amorphous oxide with a metal composition of In:Ga:Zn = 1:2:1, O atom (bonded to 1 In, 1 Ga and 1 Zn; 3.88 Å from the defect) at interstitial H (charge +1; as a hydroxyl; nearest metals Ga at 2.4 Å, Ga at 2.5 Å, Zn at 2.9 Å, In at 3.1 Å and Ga at 3.2 Å)
functional: LAK on r2SCAN geometries
remark: such values missed their lab check; a learned potential made the glass
¹⁷O NMR quadrupolar coupling parameter C_Q: 4.80 MHz

amorphous oxide with a metal composition of In:Ga:Zn = 5:1:3, O atom (bonded to 2 In and 2 Zn; 3.21 Å from the defect) at interstitial H (charge -1; as a hydroxyl; nearest metals Zn at 2.3 Å, Zn at 2.4 Å, In at 2.5 Å, Zn at 2.7 Å and Ga at 2.8 Å)
functional: DFT (r2SCAN)
remark: not checked against measurements; a learned potential made the glass; the structure isn't a minimum in HSE06; it may ionize in a larger cell; metals trap two of the electrons, and in HSE06 such forms are almost never as stable as charge +1; includes a lasting rearrangement of the glass; without the cell's charged background, about 0.2 eV higher per unit of positive charge; with the core hole its sign may differ
initial-state O 1s binding energy relative to the average for oxygen in the defect-free film: 0.15 eV
initial-state ΔBE(O 1s) vs. the same atom without the defect: -0.27 eV

monoclinic P21/c Hf0.5Zr0.5O2 with 6.25% cation-site Ba doping and 3.12% of O sites vacant for charge compensation, epitaxial constraint: polar phase (111), biaxial strain 0%, orientation of lowest energy for this phase, 1 SQS, Hf15Zr15Ba2O62
functional: HSE06 on r2SCAN+rVV10 geometries
remark: not checked against measurements
top of the occupied states relative to that of the polar orthorhombic Pca2_1 film, anion-aligned: 0.00 eV
CBO with respect to the polar Pca21 film, aligned at the anions: -0.12 eV

the reaction CoH(PF3)4* → CoH(PF3)3* + PF3* on Co/Si-terminated CoSi(100) precovered with 20.5 Co per nm², 1.56 nm² cell
functional: harmonic transition-state theory on optB88-vdW//rev-vdW-DF2
remark: the same calculation in rev-vdW-DF2 missed its lab check on clean surfaces' barriers; it may split as it lands; the path may rise further; only an estimate, as no saddle converged; may be too fast, as any rise to the separated fragments isn't counted; further bonds break past the saddle
log10 of the forward rate coefficient in s⁻¹ at 200 °C: 9.2
log10 of the forward rate coefficient in s⁻¹ at 300 °C: 9.9
log10 of the forward rate coefficient in s⁻¹ at 400 °C: 10.3

gaseous Ni(CO)3, name: tricarbonylnickel
functional: ωB97M-V//ωB97X-D3(BJ)
adiabatic electron affinity EA_ad: 0.89 eV

monoclinic ZrO2, (La_{Zr}–Cl_{O}) defect complex, charge +1, spin 1/2, on the O site with 3 Zr at a mean 2.09 Å, about C1 symmetry, nucleus: Zr with 6 O at 2.03 to 2.32 Å and 1 Cl at 2.49 Å, 2.32 Å from the atom with the most spin
functional: DD-PBE0 on HSE06 geometries
remark: this charge is never the stable one; the isotropic part lacks core polarization
axial hyperfine parameter b of ⁹¹Zr (defined by A∥ = a + 2b): -0.35 MHz

perfect crystal of L12 Al3Sc, tension normal to (210) at 0 K, lateral lattice fixed, no shear, smallest cell so no slip is possible, tensile stress positive
functional: DFT (r2SCAN)
normal stress at 0% strain: 0.0 GPa
normal stress at 3% strain: 5.2 GPa
normal stress at 6% strain: 9.1 GPa
normal stress at 9% strain: 11.5 GPa
normal stress at 12% strain: 13.3 GPa
normal stress at 15% strain: 14.8 GPa

PH3 adsorbate on NiAl(100), Al-terminated
functional: detailed balance with unit sticking on rev-vdW-DF2
remark: this method missed its lab check on binding energies
log10(k_des/s⁻¹) at 200 °C: 6.7
log10(k_des/s⁻¹) at 300 °C: 8.1
log10(k_des/s⁻¹) at 400 °C: 9.1

wurtzite ZnO (P63mc), Cu on Zn's site next to S on O's site, charge +1, spin 1, about Cs symmetry
functional: r2SCAN on HSE06 geometries
remark: another electronic state than HSE06's
integrated spin density summed over all Cu sites: 0.80 electrons
integrated spin density summed over all O sites: 0.77 electrons
integrated spin density summed over all S sites: 0.32 electrons
integrated spin density summed over all Zn sites: 0.11 electrons

amorphous InZnO_x (In/Zn = 1/5), O atom (bonded to 1 In and 3 Zn; 2.96 Å from the defect) at an O vacancy holding one H (charge -1; as H on metal; the missing O was bonded to 2 In and 2 Zn; nearest metals Zn at 1.8 Å, Zn at 2.0 Å, In at 2.3 Å, In at 2.7 Å and Zn at 3.4 Å)
functional: HSE06 on r2SCAN geometries
remark: such values missed their lab check; a learned potential made the glass; it may ionize in a larger cell; metals trap two of the electrons, and in HSE06 such forms are almost never as stable as charge +1
¹⁷O NMR quadrupolar coupling parameter C_Q: -3.30 MHz

Cu (Fm-3m), ordered alloy with Pd on 1 of 16 Cu sites, neutral Cu15Pd cell of symmetry Im-3m, in tension along [110], other stresses relaxed
functional: RPBE
remark: not checked against measurements; earlier instabilities weren't tested
tensile σ_ideal (first true-stress peak): 4.38 GPa
engineering strain corresponding to the ideal tensile strength: 7.5 %

Tb-substituted Pbca ZrO2 (antipolar orthorhombic), Tb/(all cations) = 6.25%, compensating O vacancy site fraction = 1.56%, cell and ions relaxed to zero stress, single Zr30Tb2O63 SQS cell
functional: r2SCAN+rVV10
remark: not checked against measurements
shortest pseudocubic lattice parameter: 5.051 Å
intermediate pseudocubic lattice constant: 5.115 Å
longest pseudocubic lattice parameter: 5.275 Å